crystal & space group & system & functional & result & expt. \\
\hline
bixbyite In2O3 & Ia-3 & - & r²SCAN & D_calc 7.04 g/cc; formation energy ΔEcp relative to the most competing phases -519 meV per atom; atomisation energy per atom 4.51 eV/atom & density 7.18 g/cm³ (cubic, 298 K), cohesive energy 4.49 eV per atom \\
B20 CoSi & P2₁3, cubic & NSP calculation & r²SCAN & D_calc 6.87 g/cc; atomisation energy per atom 5.18 eV/atom; DOS at EF 0.144 per eV per atom & CoSi (P213): density 6.582 g/cm³ (X-ray) \\
orthorhombic Na₂BaSi₄ (sodium barium silicide) & Ima2, orthorhombic & - & r²SCAN & D_calc 2.67 g/cc; formation energy ΔEcp relative to the most competing phases -5 meV per atom; atomisation energy per atom 3.51 eV/atom & - \\
SD-Li₂PO₂N & - & - & r2SCAN+rVV10 & D_calc 2.67 g/cc; formation energy ΔEcp relative to the most competing phases -6 meV per atom; atomisation energy per atom 4.97 eV/atom & - \\
monoclinic ordered Hf₀.₅Ti₂.₅C₂ & C2/m, monoclinic & - & r²SCAN & D_calc 6.10 g/cc; formation energy ΔEcp relative to the most competing phases 94 meV per atom; atomisation energy per atom 6.84 eV/atom; DOS at EF 0.57 per eV per atom & - \\
triclinic Ga₁₅HfSe₄₀ (gallium hafnium selenide) & P1, triclinic & - & r2SCAN+rVV10 & D_calc 5.11 g/cc; formation energy ΔEcp relative to the most competing phases 61 meV per atom; atomisation energy per atom 3.35 eV/atom & - \\
monoclinic Rb₆Si₂O₇ & P2₁/c, monoclinic & - & r²SCAN & D_calc 3.95 g/cc; formation energy ΔEcp relative to the most competing phases -31 meV per atom; atomisation energy per atom 4.57 eV/atom & - \\
tetragonal Pd₅AgSi (palladium silver silicide) & P4/mmm, tetragonal & - & r2SCAN+rVV10 & D_calc 10.43 g/cc; formation energy ΔEcp relative to the most competing phases 28 meV per atom; atomisation energy per atom 4.66 eV/atom; DOS at EF 0.35 per eV per atom & - \\
monoclinic LaAg₃Sn₂ intermetallic & C2/m, monoclinic & - & r2SCAN+rVV10 & D_calc 8.53 g/cc; formation energy ΔEcp relative to the most competing phases 36 meV per atom; atomisation energy per atom 3.82 eV/atom; DOS at EF 0.29 per eV per atom & - \\
monoclinic VAl₃₁Bi₁₆Sb₁₆ (vanadium aluminum bismuth antimonide) & C2, monoclinic & - & r2SCAN+rVV10 & D_calc 5.26 g/cc; formation energy ΔEcp relative to the most competing phases 55 meV per atom; atomisation energy per atom 3.31 eV/atom & - \\
BaLaCuTe3 & Pnma & - & r2SCAN+rVV10 & D_calc 6.03 g/cc; formation energy ΔEcp relative to the most competing phases -2 meV per atom; atomisation energy per atom 4.54 eV/atom & - \\
hexagonal CaNi₃ZnAl intermetallic & P6̄m2, hexagonal & - & r²SCAN & D_calc 5.79 g/cc; formation energy ΔEcp relative to the most competing phases 32 meV per atom; atomisation energy per atom 3.87 eV/atom; DOS at EF 0.49 per eV per atom & - \\
orthorhombic SrLaAuSi₃ (strontium lanthanum gold silicide) & Fmmm, orthorhombic & - & r²SCAN & D_calc 6.10 g/cc; formation energy ΔEcp relative to the most competing phases 36 meV per atom; atomisation energy per atom 4.62 eV/atom; DOS at EF 0.43 per eV per atom & - \\
orthorhombic BaPt₂Al intermetallic & Pmmn, orthorhombic & - & r²SCAN & D_calc 9.68 g/cc; formation energy ΔEcp relative to the most competing phases 17 meV per atom; atomisation energy per atom 5.23 eV/atom; DOS at EF 0.36 per eV per atom & - \\
hexagonal Ti₂NiAl₃ intermetallic & P6₃/mmc, hexagonal & - & r²SCAN & D_calc 4.40 g/cc; formation energy ΔEcp relative to the most competing phases -1 meV per atom; atomisation energy per atom 4.68 eV/atom; DOS at EF 0.55 per eV per atom & - \\
rhombohedral BiSbTe₂S & R3m, rhombohedral & - & optB86b-vdW & D_calc 6.68 g/cc; formation energy ΔEcp relative to the most competing phases 3 meV per atom & - \\
cubic Mg₈Au₆Al intermetallic & Pm3̄m, cubic & - & r²SCAN & D_calc 8.44 g/cc; formation energy ΔEcp relative to the most competing phases 69 meV per atom; atomisation energy per atom 3.01 eV/atom; DOS at EF 0.28 per eV per atom & - \\
monoclinic RbAg₂CuTe₂ (rubidium silver copper telluride) & C2/m, monoclinic & - & r2SCAN+rVV10 & D_calc 6.35 g/cc; formation energy ΔEcp relative to the most competing phases 18 meV per atom; atomisation energy per atom 3.12 eV/atom & - \\
cubic Zr₄Zn₂O (zirconium zinc oxide) & Fd3̄m, cubic & - & r²SCAN & D_calc 7.07 g/cc; formation energy ΔEcp relative to the most competing phases -10 meV per atom; atomisation energy per atom 5.13 eV/atom; DOS at EF 0.39 per eV per atom & - \\
rhombohedral SiTe & R3̄m, rhombohedral & - & r2SCAN+rVV10 & D_calc 5.00 g/cc; formation energy ΔEcp relative to the most competing phases 135 meV per atom; atomisation energy per atom 3.61 eV/atom; DOS at EF 0.07 per eV per atom & - \\
rhombohedral Y₄HfN₄ (yttrium hafnium nitride) & R3̄m, rhombohedral & - & r²SCAN & D_calc 6.91 g/cc; atomisation energy per atom 6.37 eV/atom; DOS at EF 0.31 per eV per atom & - \\
Ni2FeSbO6 & R3 & - & r2SCAN+U & D_calc 6.16 g/cc; formation energy ΔEcp relative to the most competing phases 32 meV per atom & - \\
Zn2Ti3O8 & P4332 & - & r²SCAN & D_calc 4.55 g/cc; formation energy ΔEcp relative to the most competing phases -12 meV per atom; atomisation energy per atom 5.88 eV/atom & density 4.52 g/cm³ (ordered spinel, X-ray density) \\
orthorhombic Sc₂TiN (scandium titanium nitride) & Immm, orthorhombic & - & r²SCAN & D_calc 3.71 g/cc; formation energy ΔEcp relative to the most competing phases 65 meV per atom; atomisation energy per atom 5.42 eV/atom; DOS at EF 0.66 per eV per atom & - \\
AgCrS2 & R3m & - & r²SCAN & D_calc 5.08 g/cc; atomisation energy per atom 3.79 eV/atom & - \\
monoclinic Sc₄ZrV₂₃Ge₂₄ (scandium zirconium vanadium germanide) & C2, monoclinic & - & r²SCAN & D_calc 6.65 g/cc; formation energy ΔEcp relative to the most competing phases 46 meV per atom; atomisation energy per atom 4.73 eV/atom; DOS at EF 0.24 per eV per atom & - \\
monoclinic HgP (mercury phosphide) & C2/m, monoclinic & - & r²SCAN & D_calc 7.73 g/cc; formation energy ΔEcp relative to the most competing phases 89 meV per atom & - \\
orthorhombic ThRu₂P₂ (thorium ruthenium phosphide) & Pnma, orthorhombic & - & r²SCAN & D_calc 10.03 g/cc; formation energy ΔEcp relative to the most competing phases -32 meV per atom; atomisation energy per atom 6.20 eV/atom & - \\
Zn8Ga15TiO32 & R-3m & - & r2SCANh & D_calc 6.14 g/cc; formation energy ΔEcp relative to the most competing phases 13 meV per atom & - \\
hexagonal La₃ZrSb₅ (lanthanum zirconium antimonide) & P6₃/mcm, hexagonal & - & r2SCAN+rVV10 & D_calc 7.24 g/cc; formation energy ΔEcp relative to the most competing phases -16 meV per atom; atomisation energy per atom 4.88 eV/atom; DOS at EF 0.35 per eV per atom & - \\
hexagonal LaZnGa intermetallic & P6₃/mmc, hexagonal & - & r²SCAN & D_calc 6.47 g/cc; formation energy ΔEcp relative to the most competing phases 24 meV per atom; atomisation energy per atom 3.35 eV/atom; DOS at EF 0.38 per eV per atom & - \\
triclinic In₂Ga₄O₉ (indium gallium oxide) & P1̄, triclinic & - & r2SCAN+rVV10 & D_calc 6.23 g/cc; formation energy ΔEcp relative to the most competing phases 21 meV per atom; atomisation energy per atom 4.92 eV/atom & - \\